DFT results

Task: estimate the AM05 result for a neutral N-site vacancy (V<sub>N</sub>) (next to 3 In and 3 Sc) in AlScInN<sub>3</sub> (space group P3m1, trigonal) (24-atom cell, chemical potentials of the pure elements) (remark: doubtful: it includes the strain energy of another functional's geometry).
Answer: energy of formation 2.96 eV

Task: estimate the DFT-LDA result for TaSSe (space group R3m, rhombohedral).
Answer: density of states N(E) averaged over approximately E<sub>F</sub> ± 0.2 eV 0.752 states/eV per atom and average electron speed at the Fermi level 2.786 10⁵ m/s

Task: estimate the DFT (PBEsol) result for VSnH(11-20) (space group P-6m2, hexagonal) (4.9 Å thick film).
Answer: density of states N(E) averaged over approximately E<sub>F</sub> ± 0.2 eV 0.690 states/eV per atom

Task: estimate the r2SCAN meta-GGA result for a freestanding sheet of ZrVSe<sub>2</sub>Te<sub>2</sub> (space group Pm, monoclinic) (1-layer slab) (remark: doubtful).
Answer: work function 5.09 eV

Q: What does rVV10 give for Fe substituting for Mo (next to 6 Te) in Mo4SSe3Te4 (space group P3m1) (1 in 16)?
A: The total spin moment m<sub>s</sub> of the cell is 1.999 μB and the largest atomic spin magnetic moment is 1.949 μB.

Q: What does DFT (PBEsol) give for L10 TiGa(110) (space group P4/mmm, tetragonal) (15.7 Å thick film)?
A: The work function is 4.10 eV.

Q: What does r2SCAN meta-GGA give for InAl<sub>2</sub>Sb<sub>3</sub>(100) (space group I-4m2, tetragonal) (8.9 Å thick film)?
A: The surface energy γ is 0.56 J/m2.

In experiments on GaP (F-43m), the shear modulus is 56.5 GPa, the Young's modulus is 140 GPa, the C11 is 141 GPa, the C12 is 62 GPa (zincblende, 300 K), the C44 is 70 GPa and the Poisson's ratio is 0.31 (single crystal).
Q: What does DFT (PBE) give for zinc-blende GaP (space group F-43m)?
A: The Voigt–Reuss–Hill shear modulus is 49.60 GPa, the Young's modulus (Voigt–Reuss–Hill average) is 121.9 GPa, the C<sub>11</sub> is 122.0 GPa, the C<sub>12</sub> is 51.44 GPa, the C<sub>44</sub> is 62.35 GPa and the Poisson's ratio from the Hill-averaged bulk and shear moduli is 0.229.

Q: What does r2SCAN meta-GGA give for an As-for-Te substitution (As<sub>Te</sub>) in a sheet of molybdenum(IV) telluride (12.5% As substitution) (remark: doubtful)?
A: The total spin moment m<sub>s</sub> of the cell is 1 μB.

In the lab, Ni (Fm-3m) shows an ordered moment of 0.6 μB (fcc, for Ni, 0 K, neutron diffraction).
Task: estimate the DFT (PBEsol) result for nickel.
Answer: density of states N(E) averaged over approximately E<sub>F</sub> ± 0.4 eV 1.487 states/eV per atom, spin polarization near the Fermi level -69.94 % and largest atomic spin magnetic moment 0.683 μB

Task: estimate the non-SCC DFTB+LJ (tight binding) result for Si<sub>5</sub>C<sub>3</sub> (space group P-43m, cubic).
Answer: volume 16.1 Å³/atom

Q: What does non-SCC DFTB+LJ (tight binding) give for the (110) surface of BN (space group F-43m) (12.7 Å film)?
A: The surface energy γ is 1.73 J/m2.

Task: estimate the DFT (PBEsol) result for Pd<sub>2</sub>GeSi(100) (space group Pmn2<sub>1</sub>, orthorhombic) (6.9 Å thick film).
Answer: density of states N(E) averaged over approximately E<sub>F</sub> ± 0.2 eV 0.348 states/eV per atom

Q: What does r²SCAN+D3(BJ) give for a freestanding sheet of HfZrS<sub>4</sub> (space group C2/m, monoclinic) (2 monolayers) (remark: doubtful)?
A: The average electron effective mass is 0.53 m_0.

Task: estimate the PBE+D3(BJ) result for a freestanding sheet of W<sub>2</sub>MoS<sub>3</sub>Se<sub>3</sub> (space group Cm, monoclinic) (2 monolayers).
Answer: cleavage energy E<sub>cl</sub> 0.57 J/m2

Task: estimate the DFT (PBE) result for Y<sub>2</sub>ZnCu (space group Fm-3m, cubic).
Answer: volume 22.0 Å³/atom

Q: What does DFT-LDA give for AgCdIn (space group Fmmm, orthorhombic)?
A: The volume is 20.3 Å³/atom.

Task: estimate the DFT (PBE) result for Pb<sub>3</sub>Sn<sub>3</sub>S<sub>3</sub>TeSe<sub>2</sub> (space group Cm, monoclinic) (remark: doubtful).
Answer: hole effective mass (harmonic mean over directions) 0.216 m_0

Q: What does DFT (PBEsol) give for Zr<sub>3</sub>CN<sub>2</sub>(010) (space group Immm, orthorhombic) (9.2 Å thick film)?
A: The calculated VBM–CBM gap is 0.00 eV.

Q: What does r2SCAN meta-GGA give for K<sub>2</sub>ZnCdO<sub>3</sub> (space group P2<sub>1</sub>, monoclinic) (remark: doubtful: it includes the strain energy of another functional's geometry)?
A: The ΔH<sub>mix</sub> relative to K<sub>2</sub>Cd<sub>2</sub>O<sub>3</sub> (P21/c) and K<sub>2</sub>Zn<sub>2</sub>O<sub>3</sub> (P21/c) is -4.084 meV per atom.

Task: estimate the r2SCAN meta-GGA result for a (001) film of AlN (about 8 Å thick, with Sc for the outermost Al).
Answer: calculated E<sub>g</sub>^dir 0.744 eV

Task: estimate the LDA (VWN) result for the (001) surface of WMo2 (space group Fmmm) (13.5 Å film).
Answer: density of states N(E) averaged over approximately E<sub>F</sub> ± 0.2 eV 0.788 states/eV per atom

Task: estimate the DFT-LDA result for γ-YDS(010) (16.2 Å thick film).
Answer: conduction band minimum below the vacuum level 2.69 eV

Q: What does DFT (PBEsol) give for SnGeSi<sub>4</sub> (space group P-1, triclinic)?
A: The lattice constant a is 6.904 angstrom, the unit cell dimension b is 6.910 angstrom and the c is 6.920 angstrom.

Task: estimate the DFT (PBE) result for a P-for-O substitution (P<sub>O</sub>) in scheelite strontium tungsten oxide (space group I4<sub>1</sub>/a, tetragonal) (1 in every 16 substituted).
Answer: total spin moment m<sub>s</sub> of the cell 1 μB and largest atomic spin magnetic moment 0.307 μB

Task: estimate the PW91 result for a freestanding sheet of Ga<sub>3</sub>SbTe<sub>6</sub> (remark: doubtful).
Answer: conduction band minimum below the vacuum level 4.63 eV

Task: estimate the AM05 result for epsilon-tantalum(III) nitride(10-10) (space group P-62m, hexagonal) (12.0 Å thick film) (remark: doubtful: it includes the strain energy of another functional's geometry).
Answer: surface energy γ 3.09 J/m2

Task: estimate the DFT (PBEsol) result for the (001) surface of HfTa2C3 (space group I4/mmm) (6.7 Å film) (remark: doubtful: the k-mesh, or the interpolation on it, may be too coarse).
Answer: density of states N(E) averaged over approximately E<sub>F</sub> ± 0.2 eV 0.241 states/eV per atom

Q: What does DFT (PBEsol) give for a neutral Fe-site vacancy (V<sub>Fe</sub>) in FeNiB<sub>2</sub> (space group I-4m2, tetragonal) (32-site supercell)?
A: The density of states N(E) averaged over approximately E<sub>F</sub> ± 0.4 eV is 0.491 states/eV per atom, the spin polarization near the Fermi level is -23.54 %, the total spin moment m<sub>s</sub> of the cell is 5.293 μB and the largest atomic spin magnetic moment is 0.900 μB.

In the lab, MnP (Pnma) shows a saturation moment per atom of 0.65 μB (saturation moment per Mn atom).
Q: What does RPBE give for manganese monophosphide (space group Pnma, orthorhombic)?
A: The total magnetic moment per atom is 0.67 μ_B/atom.

Task: estimate the DFT (PBEsol) result for PdNi(11-20) (space group R-3m, rhombohedral) (5.3 Å thick film).
Answer: surface energy γ 2.10 J/m2

Q: What does DFT (PBE) give for Co<sub>4</sub>HfZrSi<sub>3</sub>Ge (space group Amm2, orthorhombic)?
A: The E<sub>f</sub> is -0.67 eV/atom.